Computed values

formula	space group	method	lattice thermal conductivity at 300 K by Slack's formula [W/(m K)]
ScSn₂SbS₆	P1, no. 1	Slack's formula on rev-vdW-DF2's elastic constants	0.8
rubidium hexachloroplumbate	Fm3̄m, no. 225	Slack's formula on r2SCAN's elastic constants	0.6